DFT results

cubic P12Ru4Tb (No. 204), neutral vacancy on the P sublattice (VP), 34-atom host supercell by PBEsol → density of states within about 0.4 eV of the Fermi energy 0.572 states/eV per atom, spin polarization around the Fermi energy -60.83 %, total spin magnetic moment of the cell 11.91 Bohr magnetons, highest spin moment of any atom 5.788 Bohr magnetons